DFT results

Crystal, Symmetry, Case, Theory, Result, measured
Sc3BiO7, #63, -, r2SCAN, E_f -2.84 eV per atom, -
TlNbO4, #13, -, HSE06, E_f -1.93 eV per atom, -
CsAlSe2, #15, -, SCAN, E_f -1.38 eV per atom, -
Sc2CoGa, #123, -, PBEsol, theoretical energy band gap 0.00 eV, -
NbCo2Pt, #123, fixed VCo2Pt cell, r2SCAN-L, net magnetic moment μ 0.22 μ_B/atom, -
C6H6N2O4Se, #9, -, r2SCAN+D3(BJ), m_e* 4.22 m₀, -
Nb2O5, #2, under 4 GPa pressure, GW (G0W0 from HSE06), theoretical minimum direct band gap 4.719 eV, "Nb2O5 (orthorhombic, Pbam) at ambient pressure: band gap 3.5 eV"
FeTaNbO6, Cm, spins up-up-down, PBEsol, largest on-site spin moment 3.532 Bohr magnetons; energy referenced to the calculation started from parallel spins 9.428 meV per Fe atom, -